Computed values

Cu<sub>2</sub>Sc<sub>5</sub>Te [I4/mcm, #140] by r2SCAN meta-GGA → Sc 3d orbital occupancy per atom 1.9, centre of gravity of the occupied Sc 3d states with respect to the Fermi energy -1.48 eV, Cu 3d orbital occupancy per atom 9.6, centre of gravity of the occupied Cu 3d states with respect to the Fermi energy -3.43 eV, Te 5s orbital occupancy per atom 1.7, centre of gravity of the occupied Te 5s states with respect to the Fermi energy -12.88 eV
CuSn<sub>3</sub>Yb<sub>5</sub> [P6<sub>3</sub>/mcm, #193] by r2SCAN meta-GGA → Yb 5d orbital occupancy per atom 1.8, centre of gravity of the occupied Yb 5d states with respect to the Fermi energy -2.48 eV, Yb 4f orbital occupancy per atom 13.7, centre of gravity of the occupied Yb 4f states with respect to the Fermi energy -0.50 eV, Cu 3d orbital occupancy per atom 9.7, centre of gravity of the occupied Cu 3d states with respect to the Fermi energy -2.92 eV
Cs<sub>4</sub>Se<sub>8</sub>UY<sub>3</sub> [R-3m, #166] by r2SCAN+rVV10 → Cs 5p orbital occupancy per atom 6.0, barycentre of the filled part of the Cs 5p band referenced to the valence band edge E<sub>v</sub> -10.24 eV, Y 4d orbital occupancy per atom 1.7, U 6d orbital occupancy per atom 2.0, U 5f orbital occupancy per atom 3.1, barycentre of the filled part of the U 5f band referenced to the valence band edge E<sub>v</sub> -0.47 eV
La3InSn6 [Cmmm] by r2SCAN meta-GGA → In 5p orbital occupancy per atom 1.7, centre of gravity of the occupied In 5p states with respect to the Fermi energy -3.02 eV, Sn 5s orbital occupancy per atom 1.4, centre of gravity of the occupied Sn 5s states with respect to the Fermi energy -6.99 eV, Sn 5p orbital occupancy per atom 2.5, centre of gravity of the occupied Sn 5p states with respect to the Fermi energy -2.21 eV
Hf<sub>2</sub>Pd<sub>4</sub>ScSi<sub>4</sub> [Immm, #71] by r2SCAN meta-GGA → Sc 3d orbital occupancy per atom 1.9, centre of gravity of the occupied Sc 3d states with respect to the Fermi energy -1.96 eV, Hf 5d orbital occupancy per atom 3.1, centre of gravity of the occupied Hf 5d states with respect to the Fermi energy -2.96 eV, Pd 4d orbital occupancy per atom 9.2, centre of gravity of the occupied Pd 4d states with respect to the Fermi energy -4.23 eV
BNa<sub>3</sub>O<sub>7</sub>SiSn [P2<sub>1</sub>/m, #11] by r2SCAN meta-GGA → Sn 5s orbital occupancy per atom 0.6, barycentre of the filled part of the Sn 5s band referenced to the valence band edge E<sub>v</sub> -7.03 eV, Sn 5p orbital occupancy per atom 0.9, barycentre of the filled part of the Sn 5p band referenced to the valence band edge E<sub>v</sub> -4.53 eV, Si 3p orbital occupancy per atom 0.9, barycentre of the filled part of the Si 3p band referenced to the valence band edge E<sub>v</sub> -4.22 eV
O<sub>4</sub>SbV [Pnna, #52] by r2SCAN meta-GGA → O 2p orbital occupancy per atom 4.8, barycentre of the filled part of the O 2p band referenced to the valence band edge E<sub>v</sub> -3.53 eV
Ca3Zr2O7 [Cmcm] by r2SCAN meta-GGA → Zr 4d orbital occupancy per atom 1.8, barycentre of the filled part of the Zr 4d band referenced to the valence band edge E<sub>v</sub> -2.79 eV, O 2p orbital occupancy per atom 5.1, barycentre of the filled part of the O 2p band referenced to the valence band edge E<sub>v</sub> -1.59 eV
As<sub>2</sub>O<sub>5</sub>Pb<sub>2</sub> [P2<sub>1</sub>/c, #14] by r2SCAN meta-GGA → Pb 6s orbital occupancy per atom 1.8, barycentre of the filled part of the Pb 6s band referenced to the valence band edge E<sub>v</sub> -5.74 eV, Pb 6p orbital occupancy per atom 1.0, barycentre of the filled part of the Pb 6p band referenced to the valence band edge E<sub>v</sub> -3.07 eV, As 4s orbital occupancy per atom 1.3, barycentre of the filled part of the As 4s band referenced to the valence band edge E<sub>v</sub> -7.30 eV
HgC4N2H4Br2 [Imma] by r2SCAN+rVV10 → H 1s orbital occupancy per atom 0.6, barycentre of the filled part of the H 1s band referenced to the valence band edge E<sub>v</sub> -6.35 eV, Br 4p orbital occupancy per atom 5.6, barycentre of the filled part of the Br 4p band referenced to the valence band edge E<sub>v</sub> -1.48 eV
BaCu<sub>2</sub>Ga [Pmmn, #59] by r2SCAN meta-GGA → Ga 4p orbital occupancy per atom 3.2, centre of gravity of the occupied Ga 4p states with respect to the Fermi energy -2.34 eV
Bi<sub>2</sub>PtSr [Cmcm, #63] by r2SCAN+rVV10 → Pt 5d orbital occupancy per atom 9.1, centre of gravity of the occupied Pt 5d states with respect to the Fermi energy -3.46 eV, Bi 6s orbital occupancy per atom 1.8, centre of gravity of the occupied Bi 6s states with respect to the Fermi energy -11.32 eV, Bi 6p orbital occupancy per atom 3.7, centre of gravity of the occupied Bi 6p states with respect to the Fermi energy -3.17 eV
Co<sub>3</sub>Fe<sub>5</sub> [C2, #5] by r2SCAN meta-GGA → Fe 3d orbital occupancy per atom 6.7, centre of gravity of the occupied Fe 3d states with respect to the Fermi energy -2.89 eV, Co 3d orbital occupancy per atom 7.8, centre of gravity of the occupied Co 3d states with respect to the Fermi energy -2.89 eV
Ti4TaMn5 [P4/mmm] by r2SCAN meta-GGA → Ti 3d orbital occupancy per atom 3.0, centre of gravity of the occupied Ti 3d states with respect to the Fermi energy -1.74 eV, Ta 5d orbital occupancy per atom 4.1, centre of gravity of the occupied Ta 5d states with respect to the Fermi energy -2.61 eV, Mn 3d orbital occupancy per atom 5.9, centre of gravity of the occupied Mn 3d states with respect to the Fermi energy -1.84 eV
V(PO4)F [P-1] by r2SCAN+U → F 2p orbital occupancy per atom 5.4, barycentre of the filled part of the F 2p band referenced to the valence band edge E<sub>v</sub> -3.97 eV
Ge<sub>2</sub>NOSr<sub>6</sub> [Fm-3m, #225] by r2SCAN+rVV10 → N 2p orbital occupancy per atom 4.9, centre of gravity of the occupied N 2p states with respect to the Fermi energy -1.10 eV
AuIrSe<sub>2</sub> [R-3m, #166] by r2SCAN meta-GGA → Au 5d orbital occupancy per atom 9.6, barycentre of the filled part of the Au 5d band referenced to the valence band edge E<sub>v</sub> -3.13 eV, Ir 5d orbital occupancy per atom 7.7, barycentre of the filled part of the Ir 5d band referenced to the valence band edge E<sub>v</sub> -2.56 eV, Se 4p orbital occupancy per atom 4.3, barycentre of the filled part of the Se 4p band referenced to the valence band edge E<sub>v</sub> -4.04 eV
BiLa<sub>5</sub>Ni<sub>2</sub> [I4/mcm, #140] by r2SCAN meta-GGA → La 5d orbital occupancy per atom 2.3, centre of gravity of the occupied La 5d states with respect to the Fermi energy -1.67 eV, La 4f orbital occupancy per atom 0.2, centre of gravity of the occupied La 4f states with respect to the Fermi energy -1.35 eV, Ni 3d orbital occupancy per atom 8.8, centre of gravity of the occupied Ni 3d states with respect to the Fermi energy -1.93 eV
Ag3ZnGa2 [Pmmn] by r2SCAN meta-GGA → Ag 4d orbital occupancy per atom 9.8, centre of gravity of the occupied Ag 4d states with respect to the Fermi energy -5.32 eV, Zn 3d orbital occupancy per atom 10, centre of gravity of the occupied Zn 3d states with respect to the Fermi energy -7.74 eV, Ga 4s orbital occupancy per atom 1.4, centre of gravity of the occupied Ga 4s states with respect to the Fermi energy -6.17 eV
Ag<sub>4</sub>InZn<sub>2</sub> [P1, #1] by r2SCAN meta-GGA → Ag 4d orbital occupancy per atom 9.8, centre of gravity of the occupied Ag 4d states with respect to the Fermi energy -5.17 eV, Zn 3d orbital occupancy per atom 10, centre of gravity of the occupied Zn 3d states with respect to the Fermi energy -7.72 eV, In 5s orbital occupancy per atom 1.5, centre of gravity of the occupied In 5s states with respect to the Fermi energy -5.98 eV
C<sub>14</sub>H<sub>6</sub>Br<sub>2</sub>S<sub>4</sub> [P2<sub>1</sub>/c, #14] by r2SCAN+rVV10 → C 2p orbital occupancy per atom 3.0, H 1s orbital occupancy per atom 0.7, barycentre of the filled part of the H 1s band referenced to the valence band edge E<sub>v</sub> -7.13 eV, S 3p orbital occupancy per atom 3.9, barycentre of the filled part of the S 3p band referenced to the valence band edge E<sub>v</sub> -4.46 eV, Br 4p orbital occupancy per atom 5.0
AuSb<sub>2</sub>Y<sub>5</sub> [Pnma, #62] by r2SCAN+rVV10 → Y 4d orbital occupancy per atom 2.1, centre of gravity of the occupied Y 4d states with respect to the Fermi energy -2.03 eV, Au 5d orbital occupancy per atom 9.4, centre of gravity of the occupied Au 5d states with respect to the Fermi energy -5.37 eV, Sb 5s orbital occupancy per atom 1.5, centre of gravity of the occupied Sb 5s states with respect to the Fermi energy -9.95 eV
InSnSe [I4/mmm] by r2SCAN+rVV10 → In 5s orbital occupancy per atom 1.3, centre of gravity of the occupied In 5s states with respect to the Fermi energy -4.85 eV, In 5p orbital occupancy per atom 1.4, Sn 5s orbital occupancy per atom 1.5, centre of gravity of the occupied Sn 5s states with respect to the Fermi energy -7.13 eV, Sn 5p orbital occupancy per atom 2.4
FeGaMn<sub>2</sub>O<sub>6</sub> [P1, #1] by r2SCAN+U → Mn 3d orbital occupancy per atom 4.9, barycentre of the filled part of the Mn 3d band referenced to the valence band edge E<sub>v</sub> -4.22 eV, Fe 3d orbital occupancy per atom 5.7, barycentre of the filled part of the Fe 3d band referenced to the valence band edge E<sub>v</sub> -6.69 eV, Ga 4s orbital occupancy per atom 0.5, barycentre of the filled part of the Ga 4s band referenced to the valence band edge E<sub>v</sub> -7.17 eV